DFT results

Calculations on an Ag atom occupying a Zn lattice site (Ag_{Zn}) in Mg2Cd2ZnS5 (Cm, no. 8) (1 in every 5 substituted) with MACE-MPA-0+D3(BJ) (machine-learned potential) yield an energy of substitution of 1.80 eV.

With DFT-PBEsol, we obtain for the (001) surface of Fe2Ir (Cmcm) (6.0 Å film) (remark: not the ground state; doubtful) an average DOS within approximately ±0.2 eV of the Fermi level of 1.267 states/eV per atom, a degree of spin polarisation around E_F of -10.40 % and a maximum site-projected spin moment of 2.597 Bohr magnetons.

With DFT-PBEsol, we obtain for a (010) slab of Ag2CdSiSSe3 (Cm, no. 8) (t_film = 4.1 Å) a VBM depth below vacuum of 5.50 eV.

With OFR2, we obtain for a neutral Cu antisite on the Al site (Cu_{Al}) in Zr3PdCu2Al3 (P31m, no. 157) (27-atom cell, μ_i = μ_i(pure element)) (remark: doubtful: it includes the strain energy of another functional's geometry) an energy of formation of 1.29 eV.

Calculations on a neutral Ca monovacancy (V_{Ca}) in CaAuAgIn (F-43m, no. 216) (32-atom cell, μ_i = μ_i(pure element)) with PET-OMat-S (machine-learned potential) yield an energy of formation of 1.00 eV.

Calculations on a neutral vanadium monovacancy (v_{V}) (site 1 of 2) in TiV5Sb2 (P-4m2, no. 115) (32-atom cell, μ_i = μ_i(pure element)) with SevenNet-l3i5 (machine-learned potential) yield an energy of formation of 1.15 eV.

Calculations on a (010) slab of ZnGaNO (Pmc2_1, no. 26) (t_film = 16.7 Å) with DFT (LDA) yield a conduction band minimum below the vacuum level of 5.04 eV.

Calculations on a (10-10) slab of YZrP2 (R-3m, no. 166) (t_film = 5.5 Å) with DFT-r2SCAN yield an average DOS within approximately ±0.2 eV of the Fermi level of 0.754 states/eV per atom.

With DFT-HSE06, we obtain for a Sr atom occupying a Na lattice site (Sr_{Na}) in NaBTiO4 (I-4, no. 82) (1 in every 5 substituted) a unit cell dimension a of 4.964 Å, a lattice constant c of 7.342 Å, an average nearest-neighbor distance at the 4-coordinate dopant site of 2.517 Å and a ΔV_atom/V_atom of 2.011 %.

Calculations on a (010) slab of KBr2 (C2/m, no. 12) (t_film = 7.4 Å) with HSEsol yield a conduction band minimum below the vacuum level of 3.51 eV.

Calculations on V2AgO6 (P-1) with DFT-PBEsol yield a unit cell dimension a of 3.611 Å, a b lattice parameter of 5.136 Å, a lattice constant c of 6.916 Å, a calculated density of 4.214 g cm⁻³, an avg. NN distance r_NN of 1.754 Å and a shortest interatomic distance of 1.656 Å.

Calculations on a (11-20) slab of Hf2TaC2N (P3m1, no. 156) (t_film = 6.4 Å) with r2SCAN+SOC yield an E_vac − E_F of 3.53 eV.

Calculations on a Mg atom occupying a Sc lattice site (Mg_{Sc}) in CaScPt2Ga2 (P-3m1, no. 164) (1 in every 6 substituted) with DFT-PBEsol yield an energy of substitution of 1.07 eV.

With DFT-HSE06, we obtain for a (001) slab of D0a MoNi3 (t_film = 8.8 Å) an E_vac − E_F of 4.37 eV.

Calculations on a Br atom occupying a Cl lattice site (Br_{Cl}) in a sheet of LiO2Cl (1 in every 8 substituted) with MS2 (remark: doubtful) yield a conduction band minimum below the vacuum level of 1.75 eV.

Calculations on Sn substituting for Sb (site 1 of 4) in In2Al5Sb7 (Imm2) (1 in 14) with DFT-r2SCAN yield a unit cell dimension a of 4.380 Å, a b lattice parameter of 31.21 Å, a lattice constant c of 6.345 Å, an average nearest-neighbor distance at the 4-coordinate dopant site of 2.733 Å and a ΔV_atom/V_atom of 0.076 %.

Calculations on a (110) slab of MnNiSn (F-43m, no. 216) (t_film = 10.2 Å) with DFT (LDA) yield an E_vac − E_F of 4.34 eV.

Calculations on a (010) slab of GaAlAsSb (Pmc2_1, no. 26) (t_film = 21.6 Å) with DFT-PBEsol yield a surface energy of 0.50 J m-2.

With DFT-PBEsol, we obtain for SnGe (R3m, no. 160) an average DOS within approximately ±0.4 eV of the Fermi level of 0.076 states/eV per atom.

With r2SCAN-L, we obtain for a substitutional Ni atom (Ni_{Ag}) in hcp Ag (1 in every 36 substituted) (remark: doubtful: it includes the strain energy of another functional's geometry) an energy of substitution of 0.92 eV.

Calculations on Ni3Co (P6_3/mmc, no. 194) with BEEF-vdW yield an average DOS within approximately ±0.4 eV of the Fermi level of 1.446 states/eV per atom, a degree of spin polarisation around E_F of -77.35 % and a maximum site-projected spin moment of 1.812 Bohr magnetons. As measured, Ni3Co (Fm-3m) has an ordered moment of 1.9 μB (for Co, neutron diffraction).

Calculations on a Cl atom occupying a S lattice site (Cl_{S}) (next to 2 Cd and 2 Mg) in Mg3Cd3S2Te4 (P1, no. 1) (1 in every 6 substituted) with DFT-HSE06 yield a calculated largest energy gap near the Fermi level of 1.658 eV and a calculated gap between the highest occupied and lowest unoccupied levels of 0.000 eV.

Calculations on a Ni atom occupying a Se lattice site (Ni_{Se}) (3-fold site) in Bi2Se3O10 (C2/c, no. 15) (1 in every 6 substituted) with DFT-HSE06 yield a calculated largest energy gap near the Fermi level of 1.704 eV, a calculated gap between the highest occupied and lowest unoccupied levels of 1.608 eV, a net spin magnetic moment per cell of 4 Bohr magnetons and a maximum site-projected spin moment of 1.934 Bohr magnetons.

Calculations on Si substituting for Al (site 2 of 4) in Mo3Al8 (C2/m) (1 in 24) with DFT-HSE06 yield an average DOS within approximately ±0.4 eV of the Fermi level of 0.129 states/eV per atom.